Calculated properties

| Crystal | Case | Theory | Remark | Result |
|---|---|---|---|---|
| gas-phase reaction Co(dmap)2 + H2O → Co(OH)(dmap) + Hdmap | dmap: 1-dimethylamino-2-propoxo | PBE0-D3(BJ) | not checked against measurements; the saddle lies below the separated products; the products need a change of spin; the barrier from the reactants' complex may be much higher | enthalpy of activation at 298 K (one step, relative to separated reactants) 10.7 kJ/mol; ΔS^‡ of the elementary step at 298 K and 1 bar, vs. separated reactants -155 J/(mol K) |
| gas-phase reaction BiF3 + H2O → BiF2(OH) + HF | - | ωB97M(2)//PBE0-D3(BJ) | not checked against measurements; the saddle lies below the separated products; the barrier from the reactants' complex may be much higher | enthalpy of activation at 298 K (one step, relative to separated reactants) 9.5 kJ/mol |
| the gas-phase reaction BH2(OEt) → BH + EtOH | - | r²SCAN-D4//PBE0-D3(BJ) | not checked against measurements; the saddle lies below the separated products | HTS − H_reactants at 298 K, single step 450.7 kJ/mol |
| gas-phase reaction NiCl2 + NH3 → NiCl(NH2) + HCl | - | CCSD(T)//PBE0-D3(BJ) | not checked against measurements; the saddle lies below the separated products; the program warned about an electronic state; a large T1 diagnostic; the barrier from the reactants' complex may be much higher | enthalpy of activation at 298 K (one step, relative to separated reactants) 51.5 kJ/mol |
| gas-phase reaction NiBr2 + SiH4 → NiHBr + SiH3Br | - | CCSD(T)//PBE0-D3(BJ) | not checked against measurements; the saddle lies below the separated products; the program warned about an electronic state; a large T1 diagnostic; oxidative addition wasn't searched | enthalpy of activation at 298 K (one step, relative to separated reactants) 58.7 kJ/mol |
| gas-phase reaction BaCp2 + H2O → BaCp(OH) + CpH | - | PBE0-D3(BJ) | not checked against measurements; the saddle lies below the separated products; the barrier from the reactants' complex may be much higher | enthalpy of activation at 298 K (one step, relative to separated reactants) 20.1 kJ/mol; ΔS^‡ of the elementary step at 298 K and 1 bar, vs. separated reactants -146 J/(mol K) |
| vapor-phase ligand metathesis of MoOCl4 with SiH2I2 giving MoOCl3I and SiH2ClI | - | PW6B95-D3(BJ)//ωB97X-D3(BJ) | not checked against measurements | 298 K activation enthalpy for the singlet channel measured from the separated-reactant asymptote 55.2 kJ/mol |
| the gas-phase reaction SiCl3OCH(CH2N(CH3)2)(CH3) → CH3CHCHN(CH3)CH3 + SiCl3OH | - | r²SCAN-D4//PBE0-D3(BJ) | the same calculation in ωB97M-V missed its lab check on main-group barriers | transition-state enthalpy relative to reactants at 298 K, one step 209.4 kJ/mol |
| the gas-phase reaction AsH2(tBu) → AsH + isobutane | - | r²SCAN-D4//PBE0-D3(BJ) | not checked against measurements; the products need a change of spin | HTS − H_reactants at 298 K, single step 195.9 kJ/mol |
| vapor-phase conversion of GaF3 and SiH3 into GaF2 and SiH3F by an abstraction mechanism | - | CCSD(T)//ωB97X-D3(BJ) | the same calculation in ωB97M-V missed its lab check on activation energies; its basis overbinds saddles with such heavy atoms, so the barrier is probably too low | activation enthalpy at 298 K relative to the separated reactants on the doublet surface -30.2 kJ/mol |
| gas-phase reaction Al(C2H5)2(hfac) → AlH(C2H5)(hfac) + C2H4 | hfac: hexafluoroacetylacetonate | rev-vdW-DF2//PBE0-D3(BJ) | the same calculation in ωB97M-V missed its lab check on main-group barriers | transition-state enthalpy relative to reactants at 298 K, one step 189.1 kJ/mol |
| reaction WF6(g) + SiHCl3(g) → W(SiCl3)F5(g) + HF(g) | - | PBE0-D3(BJ)//ωB97X-D3(BJ) | not checked against measurements | 298 K activation enthalpy for the singlet channel measured from the separated-reactant asymptote 216.6 kJ/mol |
| the gas-phase reaction SiH3(NSi2H6) + HF → SiH3F + disilazane | NSi2H6: disilylamido | PBE0-D3(BJ) | not checked against measurements; the barrier from the reactants' complex may be much higher | enthalpy of activation at 298 K (one step, relative to separated reactants) 51.6 kJ/mol; ΔS^‡ of the elementary step at 298 K and 1 bar, vs. separated reactants -141 J/(mol K) |
| gas-phase reaction SiH2I2 + NH3 → SiHI2(NH2) + H2 | - | CCSD(T)//PBE0-D3(BJ) | not checked against measurements; the barrier from the reactants' complex may be much higher | enthalpy of activation at 298 K (one step, relative to separated reactants) 151.9 kJ/mol |
| gas-phase oxidative addition Ru(cod)(CO)2 + NH3 → RuH(NH2)(cod)(CO)2 | cod: 1,5-cyclooctadiene | r²SCAN-D4//ωB97X-D3(BJ) | the same calculation in ωB97M-V missed its lab check on activation energies | 298 K activation enthalpy for the singlet channel measured from the separated-reactant asymptote 79.4 kJ/mol |
| gas-phase reaction SiHBr3 → SiBr2 + HBr | - | r²SCAN+rVV10//PBE0-D3(BJ) | the same calculation in ωB97M-V missed its lab check on main-group barriers | transition-state enthalpy relative to reactants at 298 K, one step 232.2 kJ/mol |